Calculated properties

## PtO₂(O₂) in C2/m
r2SCAN+rVV10 results
lattice vibrational free energy at 50 K: 72 meV atom⁻¹
lattice vibrational free energy at 100 K: 69 meV atom⁻¹
lattice vibrational free energy at 200 K: 54 meV atom⁻¹
lattice vibrational free energy at 298 K: 31 meV atom⁻¹
lattice vibrational free energy at 600 K: -73 meV atom⁻¹
lattice vibrational free energy at 1000 K: -265 meV atom⁻¹

## copper cobaltite (CuCo₂O₄) in Imma
r2SCAN+U results
lattice vibrational free energy at 50 K: 74 meV atom⁻¹
lattice vibrational free energy at 100 K: 73 meV atom⁻¹
lattice vibrational free energy at 200 K: 67 meV atom⁻¹
lattice vibrational free energy at 298 K: 55 meV atom⁻¹
lattice vibrational free energy at 600 K: -18 meV atom⁻¹
lattice vibrational free energy at 1000 K: -169 meV atom⁻¹

## BiCu₂O₂(AsO₄) in Pnma
r2SCAN results
lattice vibrational free energy at 50 K: 65 meV atom⁻¹
lattice vibrational free energy at 100 K: 62 meV atom⁻¹
lattice vibrational free energy at 200 K: 51 meV atom⁻¹
lattice vibrational free energy at 298 K: 33 meV atom⁻¹
lattice vibrational free energy at 600 K: -61 meV atom⁻¹
lattice vibrational free energy at 1000 K: -240 meV atom⁻¹

## La₃NiGaS₇ in P6₃
r2SCAN results
lattice vibrational free energy at 50 K: 34 meV atom⁻¹
lattice vibrational free energy at 100 K: 31 meV atom⁻¹
lattice vibrational free energy at 200 K: 13 meV atom⁻¹
lattice vibrational free energy at 298 K: -15 meV atom⁻¹
lattice vibrational free energy at 600 K: -144 meV atom⁻¹
lattice vibrational free energy at 1000 K: -374 meV atom⁻¹

## SrScRuO₆ in P312
r2SCAN results
lattice vibrational free energy at 50 K: 62 meV atom⁻¹
lattice vibrational free energy at 100 K: 59 meV atom⁻¹
lattice vibrational free energy at 200 K: 48 meV atom⁻¹
lattice vibrational free energy at 298 K: 29 meV atom⁻¹
lattice vibrational free energy at 600 K: -66 meV atom⁻¹
lattice vibrational free energy at 1000 K: -248 meV atom⁻¹

## Mg₆HfO₈ in Fm3̄m
r2SCAN results
lattice vibrational free energy at 50 K: 69 meV atom⁻¹
lattice vibrational free energy at 100 K: 68 meV atom⁻¹
lattice vibrational free energy at 200 K: 62 meV atom⁻¹
lattice vibrational free energy at 298 K: 49 meV atom⁻¹
lattice vibrational free energy at 600 K: -27 meV atom⁻¹
lattice vibrational free energy at 1000 K: -183 meV atom⁻¹

## 6H-Ba₃Cr₂WO₉ in P6₃/mmc
r2SCAN+U results
lattice vibrational free energy at 50 K: 61 meV atom⁻¹
lattice vibrational free energy at 100 K: 60 meV atom⁻¹
lattice vibrational free energy at 200 K: 49 meV atom⁻¹
lattice vibrational free energy at 298 K: 31 meV atom⁻¹
lattice vibrational free energy at 600 K: -62 meV atom⁻¹
lattice vibrational free energy at 1000 K: -240 meV atom⁻¹

## YCuS₂ in P2/m
r2SCAN results
lattice vibrational free energy at 50 K: 35 meV atom⁻¹
lattice vibrational free energy at 100 K: 31 meV atom⁻¹
lattice vibrational free energy at 200 K: 14 meV atom⁻¹
lattice vibrational free energy at 298 K: -14 meV atom⁻¹
lattice vibrational free energy at 600 K: -141 meV atom⁻¹
lattice vibrational free energy at 1000 K: -369 meV atom⁻¹

## Ba2WN3 in P-1
r2SCAN results
lattice vibrational free energy at 50 K: 52 meV atom⁻¹
lattice vibrational free energy at 100 K: 48 meV atom⁻¹
lattice vibrational free energy at 200 K: 31 meV atom⁻¹
lattice vibrational free energy at 298 K: 5 meV atom⁻¹
lattice vibrational free energy at 600 K: -114 meV atom⁻¹
lattice vibrational free energy at 1000 K: -327 meV atom⁻¹

## erbium orthoferrite (ErFeO₃) in Pnma
r2SCAN+U results
lattice vibrational free energy at 50 K: 62 meV atom⁻¹
lattice vibrational free energy at 100 K: 60 meV atom⁻¹
lattice vibrational free energy at 200 K: 51 meV atom⁻¹
lattice vibrational free energy at 298 K: 34 meV atom⁻¹
lattice vibrational free energy at 600 K: -56 meV atom⁻¹
lattice vibrational free energy at 1000 K: -231 meV atom⁻¹

## ZnNiCoF₆ in P3̄1c
r2SCAN+U results
lattice vibrational free energy at 50 K: 51 meV atom⁻¹
lattice vibrational free energy at 100 K: 49 meV atom⁻¹
lattice vibrational free energy at 200 K: 38 meV atom⁻¹
lattice vibrational free energy at 298 K: 19 meV atom⁻¹
lattice vibrational free energy at 600 K: -80 meV atom⁻¹
lattice vibrational free energy at 1000 K: -268 meV atom⁻¹

## Cs₂PdBi₂ in Cmcm
r2SCAN+rVV10 results
lattice vibrational free energy at 50 K: 9 meV atom⁻¹
lattice vibrational free energy at 100 K: -3 meV atom⁻¹
lattice vibrational free energy at 200 K: -45 meV atom⁻¹
lattice vibrational free energy at 298 K: -98 meV atom⁻¹
lattice vibrational free energy at 600 K: -307 meV atom⁻¹
lattice vibrational free energy at 1000 K: -643 meV atom⁻¹